Calculated properties

amorphous InGaZnO4 with a low mass density of 4.75 g cm⁻³, O atom (bonded to 2 In and 1 Ga; 3.26 Å from the defect) at an O vacancy (charge +2; the missing O was bonded to 3 In and 1 Ga; nearest metals In at 2.4 Å, In at 2.6 Å, Ga at 2.7 Å, In at 3.0 Å and Zn at 3.6 Å) by HSE06 on r2SCAN geometries (remark: such values missed their lab check; a learned potential made the glass; the structure isn't a minimum in HSE06; includes a lasting rearrangement of the glass) → NQCC C_Q for ¹⁷O 5.95 MHz
F-adsorbed TiN(100) (θ = 22.4 F/nm², initially adsorbate-free surface), removal of one surface atom as TiF4(g), 0.71 nm² cell by RPBE//r2SCAN+rVV10 (remark: not checked against measurements; a rebuilt layer, which a real surface needn't reach; an upper bound; the slab may be too thin) → energy cost of removal at the easiest site found, with any ligands abstracted from the surface 0.93 eV
interstitial C atom close to the interface between SiO2 and 4H-SiC(1-100), 0.1 Å into the amorphous SiO2 from interface 1, bonded to 1 C + 1 O + 1 Si at charge +2, bonded to 1 C + 3 Si at charge -2 by r2SCAN meta-GGA (remark: one site in one model; a metastable level in HSE06; the same calculation in HSE06 missed its lab check) → E(+2/+1) − EV in terms of the 4H-SiC valence band edge 0.38 eV
clean Si(001)-(2×1) with a single substitutional Sn in the top layer, at the nearest equivalent site not directly bonded to the reaction site, reaction SiH2Cl2(g) → SiHCl2* + H* (dissociative adsorption) at the two atoms of one dimer (bare Si and bare Si), 2.36 nm² cell by transition-state theory on rev-vdW-DF2//r2SCAN+rVV10 (remark: r2SCAN+rVV10 missed its lab check on barriers) → log10(rate/s⁻¹) per free site from the gas at 1 Torr, 400 °C 1.8, log10(rate/s⁻¹) per free site from the gas at 1 Torr, 600 °C 1.8, log10(rate/s⁻¹) per free site from the gas at 1 Torr, 800 °C 1.7, log10(rate/s⁻¹) per free site from the gas at 1 Torr, 1000 °C 1.8, log10(k/s⁻¹) from the adsorbed state at 400 °C 9.3, log10(k/s⁻¹) from the adsorbed state at 600 °C 9.9
α-cristobalite SiO2(101) surface with a single-silanol density of 4.9 nm⁻², reaction O-SiH3* + H2O2 → O-SiH2(OH)* + H2O (oxidant's insertion; following O-H* + SiH3(NiPr2) → O-SiH3* + HNiPr2; the grafted Si is bonded to one O of the surface), 1.63 nm² cell by ωB97M-V//r2SCAN+rVV10 (remark: not checked against measurements) → activation barrier relative to an intermediate 1.52 eV, transition state energy with respect to the isolated reactants 0.79 eV, backward barrier from an intermediate 6.27 eV
bare (110) face of tungsten, reaction MoOCl4 → MoOCl3* + Cl* at a full inhibitor layer of butanal (bound by butanal → C4H7O* + ½ H2; 4.0 per nm²), 1.48 nm² cell, gas at 10 Pa by transition-state theory on rev-vdW-DF2//r2SCAN+rVV10 (remark: not checked against measurements; a product has no bond to the surface, and might desorb; from a constrained structure, not a true saddle; the adsorbed precursor is ionized, so this holds only at about one per cell; the inhibitors move aside, over an unknown barrier; the product can fall back, so it assumes a further step that takes 1 s; the top may be a constrained point on the way into the layer; with estimated vibrations) → log10 of the net rate per site in s⁻¹ at 250 °C, ignoring competing reactions -1.8, log10 of the net rate per site in s⁻¹ at 400 °C, ignoring competing reactions -4.6, log10 of the net rate per site in s⁻¹ at 550 °C, ignoring competing reactions -6.3
adsorbate-free GaN(10-10) with one Al incorporated in the top layer at the closest like site not bonded to the reaction center, reaction NH3(g) → NH2* + H* (dissociative adsorption; NH2 goes to the Ga atom and H to the N atom) at two bonded surface atoms (bare Ga and bare N), 1.32 nm² cell by rev-vdW-DF2//r2SCAN+rVV10 (remark: r2SCAN+rVV10 missed its lab check on barriers; a higher saddle may lie on the way) → transition state energy with respect to the isolated reactants -0.67 eV, activation energy for the back reaction 1.27 eV
ordered In0.75Al0.25As (P-43m), substitutional fluorine on the arsenic site, an ordered alloy, with the pure elements as reservoirs by rev-vdW-DF2 with HSE06 band edges (remark: not checked against measurements) → E_form (EF at midgap) -2.53 eV, most stable charge state with the Fermi level at midgap 0.00 e
H_i in a-In-Ga-Zn-O (In:Ga:Zn = 1:1:4) by HISS (remark: a learned potential made the glass; not checked against measurements) → standard deviation σ over samples of the transition energy level ε(+1/-1), based on the energetically preferred site of each charge state, with q = -1 limited to hydride geometries 0.16 eV
Al(CH3CH(CH2)CH3) adspecies on the (110) surface of Al/Ir-terminated IrAl by RPBE//rev-vdW-DF2 (remark: the same calculation in rev-vdW-DF2 missed its lab check) → formation energy relative to Al(s), CH4(g) and H2(g) 1.55 eV
neutral N atom interacting with a neutral Sb atom in vacuum, lowest electronic state found, classical scattering by the repulsive part of the potential, by centre-of-mass energy by scalar-relativistic PBE0 (remark: not checked against measurements) → cross section for momentum transfer at an energy of 100 eV 3.04 Å², cross section for momentum transfer at an energy of 300 eV 1.74 Å², cross section for momentum transfer at an energy of 1000 eV 0.845 Å², cross section for momentum transfer at an energy of 3000 eV 0.374 Å²
bare Cu(111) versus amorphous SiO2 with 4.1 OH per nm², initial uptake of HfI4 after the inhibitor acetylacetone (enol) (100 Pa; a layer with a one-molecule gap in each cell wherever it stays), precursor at 10 Pa by transition-state theory on rev-vdW-DF2//r2SCAN+rVV10 (no better than guessing on published processes) (remark: this method missed its lab check on sticking probabilities; first steps on ideal surfaces, not a film's selectivity; one patch of a glass that a learned potential made; the reference surface relaxed to a lower form; the slab has a lower form; this approach missed its lab check on selectivity; uptake on Cu(111) may be too high) → base-10 logarithm of the uptake rate on Cu(111) relative to SiO2 at 150 °C 0.0, base-10 logarithm of the uptake rate on Cu(111) relative to SiO2 at 250 °C 0.0, base-10 logarithm of the uptake rate on Cu(111) relative to SiO2 at 350 °C -0.8
neutral S atom interacting with a neutral Fe atom in vacuum, lowest electronic state found, relative to the separate atoms by scalar-relativistic PBE0 (remark: not checked against measurements) → interaction energy at a separation of 1.1 Å 35.27 eV, interaction energy at a separation of 1.2 Å 21.56 eV, interaction energy at a separation of 1.3 Å 12.63 eV, interaction energy at a separation of 1.4 Å 6.610 eV, interaction energy at a separation of 1.5 Å 2.546 eV, interaction energy at a separation of 1.6 Å -0.269 eV
clean GaN(10-10), reaction N2H4(g) → N2H3* + H* (dissociative adsorption; N2H3 goes to the Ga atom and H to the N atom) at two bonded surface atoms (bare Ga and bare N), 1.32 nm² cell by transition-state theory on rev-vdW-DF2//r2SCAN+rVV10 (remark: r2SCAN+rVV10 missed its lab check on barriers) → log10(k/s⁻¹) from the adsorbed state at 700 °C 10.2, log10(k/s⁻¹) from the adsorbed state at 900 °C 10.7, log10(k/s⁻¹) from the adsorbed state at 1100 °C 11.1
aqueous-phase conversion of [Sb(OH)4]⁻ to [Sb(HPO4)(OH)2(H2O)]⁻ by H3PO4 with release of H2O, ligand, in any protonation state: phosphate by ωB97M-V/C-PCM//B3LYP-D4 with no outer waters (remark: not checked against measurements, and ωB97M-V/SMD's mean absolute error on binding constants is 8.1 log units) → decadic logarithm of Keq at 25 °C 12.9
amorphous In-Ga-Zn-O (In:Ga:Zn = 5:1:6), O atom (neighbours Zn at 1.89 Å (which has 4 O), Zn at 1.91 Å (4 O), Zn at 2.07 Å (3 O), In at 2.21 Å (7 O); 2.88 Å from the defect) at an O vacancy (charge 0; the missing O was bonded to 1 In and 3 Zn; nearest metals In at 1.5 Å, Zn at 1.5 Å, Zn at 2.4 Å, Zn at 2.9 Å and In at 3.5 Å), 1 eV broadening, energy scale calibrated to ZnO's measured peak by r2SCAN with a full core hole (remark: not checked against measurements; a learned potential made the glass; it may ionize in a larger cell) → O K-edge XAS peak cross-section (1st of 4 peaks) 1.11 Mb, X-ray absorption cross-section σ at the 2nd of 4 O K-edge peaks 0.71 Mb, O K-edge XANES intensity at the top of peak 3 of 4 (as a cross section) 0.45 Mb, O K-edge XAS intensity at the top of peak 4 of 4 (as a cross section) 0.43 Mb